| Compound | Symmetry | System | Functional | Remark | Result |
|---|---|---|---|---|---|
| As4Se3 | Pnma | - | r2SCAN+rVV10 | - | formation enthalpy -0.1 eV atom⁻¹ |
| orthorhombic ZrP2 | Pnma, orthorhombic | helium interstitial defect (He_i) | r2SCAN | - | Δμ_tot of the cell upon incorporation of a single He atom 0.00 Bohr magnetons |
| orthorhombic Ca3Pd3In(0 0 1) surface | Cmcm, orthorhombic | - | RPA, on RPBE's structures | - | H adsorption energy (RPA) -0.56 eV |
| rhombohedral Y4AsTe3(01-18) surface | R-3m, rhombohedral | - | r2SCAN | - | molecular H2 adsorption energy (DFT, r2SCAN) -0.17 eV |
| rhombohedral YScSe2 | R-3m, rhombohedral | - | r2SCANh | - | volumetric mass density 5.51 g/cm3; decomposition energy (negative if stable) 29 meV per atom |
| CaLu2Te4 | P2/m | - | HSE06 | - | calculated bandgap 1.3 eV |
| orthorhombic Ba6Ir | Pnma, orthorhombic | - | r2SCAN | the magnetic order is undecided | net spin moment 0.1 μB per atom |
| rhombohedral Dy2PdZn16(0001) surface | R3m, rhombohedral | - | RPBE | relaxed again to a volume 8% larger than its try's | C adsorption energy (RPBE) 2.35 eV |
| triclinic CaGe2O5 | - | - | an optimally tuned hybrid (PBE-based, with a spin-orbit correction) | - | calculated band gap indirectness (E_dir − E_g) from the optimally tuned hybrid 0.03 eV |
| orthorhombic HfTaGe | Pnma, orthorhombic | - | r2SCAN | - | formation enthalpy -0.6 eV atom⁻¹ |
| NdNbO4 | C2/c | - | HSE06 | 4f moments left out | net spin moment 0.0 μB per atom |
| monoclinic Sr3Zn2Ga(0 1 0) surface | C2/c, monoclinic | - | r2SCAN | - | WF 2.3 eV |
| monoclinic Na5Hg2 | C2/c, monoclinic | - | r2SCAN | - | mean atomic volume 30 A^3/atom |
| cubic Sc3SnN | Pm-3m, cubic | - | r2SCAN | - | surface formation energy of the most favourable termination of the easiest face at the N-rich extreme 0.76 J/m²; work function Φ for the most stable facet and termination at the N-rich limit 3.55 eV |
| monoclinic CdZn2Te3 | Cc, monoclinic | neutral cadmium vacancy (VCd) | r2SCAN+rVV10 | - | vacancy-induced Δμ_tot 0.00 Bohr magnetons |
| monoclinic YSc5N6 | C2/m, monoclinic | neutral nitrogen vacancy (VN) | r2SCAN with the RPA's correction | - | RPA-corrected E_f(V_N) 3.00 eV |
| monoclinic NbWO5(1 0 0) surface | C2/c, monoclinic | - | r2SCAN+U | - | adsorption energy of atomic hydrogen on a surface anion -0.07 eV |
| monoclinic LuBiO4 | P2/c, monoclinic | - | G0W0 from r2SCAN (with r2SCAN's spin-orbit coupling added) | - | calculated lowest direct G₀W₀ quasiparticle gap including SOC 2.06 eV; smallest vertical gap minus band gap by single-shot GW including spin-orbit effects 0.04 eV |
| LiTa5Ru6 | Immm | (010) surface | r2SCAN | - | surface formation energy 2.6 J/m² |
| hexagonal Lu2CoAl3 | P6_3/mmc, hexagonal | - | r2SCAN | - | Fermi velocity (RMS average) 3.07 10⁵ m/s; plasma frequency ω_p along a 2.43 eV; b-axis plasma frequency 2.43 eV; intraband plasma frequency for c-axis polarisation 2.36 eV |
| monoclinic SmZrF7 | P2_1, monoclinic | - | r2SCAN | - | incompressibility 51 GPa |
| NaInTe2 | I4/mcm | - | r2SCANh | - | calculated bandgap 1.5 eV |
| orthorhombic RaCa2Pt | Cmcm, orthorhombic | - | r2SCAN+rVV10 | - | mean atomic volume 35 A^3/atom |
| tetragonal NbRh | P4/mmm, tetragonal | - | PET-MAD, in a cluster expansion on structures that the potential relaxed and DFT didn't | - | order–disorder transition temperature from an MLIP-based cluster expansion 2070 K; temperature for complete loss of chemical long-range order from an MLIP cluster expansion (CE) 2380 K; proportion of antisites at 1000 K predicted by a cluster expansion of machine learning interatomic potential energies 0.2 %; E_ord (MLIP-CE) 152 meV per atom |
| half-Heusler TiPtSn | - | - | r2SCAN | - | volumetric mass density 10.13 g/cm3; decomposition energy (negative if stable) -257 meV per atom; cohesive energy 5.45 eV atom⁻¹ |
| Ag5Zn8 | I-43m | (110) surface | r2SCAN | on the AgZn side of (110), O next to Ag and Zn, H to Zn | r²SCAN barrier height ΔE‡ for dissociating adsorbed H2O 0.95 eV; r2SCAN E_act for surface dissociation of H2O (gas-phase initial state) 0.67 eV; H2O dissociated-state energy with the fragments next to each other (r2SCAN meta-GGA) -0.06 eV; DFT-r2SCAN transition-state energy for bond cleavage in H2O 0.67 eV |
| Sr3BiP | P21/c | - | r2SCAN+rVV10 | - | volumetric mass density 4.79 g/cm3; decomposition energy (negative if stable) 62 meV per atom; cohesive energy 3.54 eV atom⁻¹ |
| rhombohedral PdZrF6 | R-3, rhombohedral | - | r2SCAN+rVV10 | - | modulus of rigidity (G) 18 GPa; Young's modulus E 44 GPa |
| tetragonal Tm10S19(0 0 1) surface | P4_2/n, tetragonal | - | the study of adsorption in HSE06 (starting from r2SCAN+rVV10's structures) | - | ΔE_O* (HSE06) 1.00 eV; ΔE_S* (HSE06) 0.37 eV; E_ads(O) − E_ads(S) (HSE06) 0.63 eV |
| hexagonal LaCu4Al6 | P-6m2, hexagonal | neutral copper vacancy (VCu) | r2SCAN | - | vacancy-induced Δμ_tot 0.00 Bohr magnetons |
| monoclinic La3PtSn3 | C2/m, monoclinic | - | r2SCAN | the magnetic order is undecided | largest atom-resolved magnetic moment 0.18 Bohr magnetons; saturation magnetic polarisation J_s 0.05 T; magnitude of the spin polarisation P at the Fermi energy 45 % |
| hexagonal MnNiGa | P63/mmc | (10-12) surface, slab: large | learned potential, on a structure that it relaxed and DFT didn't | - | MLIP adsorption energy of O (MLIP-relaxed structure, no DFT relaxation) -0.344 eV |